First-principles data

Li1 Rh3 (space group Imm2, No. 44) (J ∥ [001] on (110), single crystal, Fuchs-Sondheimer-type diffuse surfaces with p = 0) was studied in r2SCAN + a Boltzmann size-effect model (remark: not checked against measurements; its bulk resistivity comes from a calculation that missed its lab check), where its thin-film resistivity at 295 K (5 nm thick) equals 20.1 μΩ cm, its thin-film resistivity at 295 K (10 nm thick) equals 15.9 μΩ cm and its thin-film resistivity at 295 K (20 nm thick) equals 13.9 μΩ cm.
Within r2SCAN + a Boltzmann size-effect model, CaAg2 (space group Imma) ((100) top surface, current along [010], single crystal with fully diffuse surfaces) (remark: not checked against measurements; its bulk resistivity comes from a calculation that missed its lab check) is found to have a thin-film resistivity at 295 K (5 nm thick) of 21.4 μΩ cm, a thin-film resistivity at 295 K (10 nm thick) of 16.4 μΩ cm and a thin-film resistivity at 295 K (20 nm thick) of 13.4 μΩ cm.
Within r2SCAN + a Boltzmann size-effect model, Ni4 W1 (space group I4/m, No. 87) (J ∥ [100] on (001), single crystal, Fuchs-Sondheimer-type diffuse surfaces with p = 0) (remark: not checked against measurements; its bulk resistivity comes from a calculation that missed its lab check) is found to have a thin-film resistivity at 295 K (5 nm thick) of 51.6 μΩ cm, a thin-film resistivity at 295 K (10 nm thick) of 41.8 μΩ cm and a thin-film resistivity at 295 K (20 nm thick) of 36.9 μΩ cm.
Within r2SCAN + a Boltzmann size-effect model, MoCo2B4 (space group Immm) ((110) top surface, current along [1-10], single crystal with fully diffuse surfaces) (remark: not checked against measurements; its bulk resistivity comes from a calculation that missed its lab check) is found to have a thin-film resistivity at 295 K (5 nm thick) of 24.4 μΩ cm, a thin-film resistivity at 295 K (10 nm thick) of 17.1 μΩ cm and a thin-film resistivity at 295 K (20 nm thick) of 13.2 μΩ cm.
CaNiIn4 (space group Cmcm) ((011) top surface, current along [100], single crystal with fully diffuse surfaces) was studied in r2SCAN + a Boltzmann size-effect model (remark: not checked against measurements; its bulk resistivity comes from a calculation that missed its lab check), where its thin-film resistivity at 295 K (5 nm thick) equals 22.2 μΩ cm, its thin-film resistivity at 295 K (10 nm thick) equals 16.0 μΩ cm and its thin-film resistivity at 295 K (20 nm thick) equals 12.7 μΩ cm.
LuAlSi (space group Cmcm) (averaged over orientations, single crystal with fully diffuse surfaces) was studied in r2SCAN + a Boltzmann size-effect model (remark: not checked against measurements; its bulk resistivity comes from a calculation that missed its lab check), where its thin-film resistivity at 295 K (5 nm thick) equals 37.7 μΩ cm, its thin-film resistivity at 295 K (10 nm thick) equals 27.6 μΩ cm, its thin-film resistivity at 295 K (20 nm thick) equals 22.0 μΩ cm and its thin-film resistivity at 295 K (50 nm thick) equals 18.6 μΩ cm.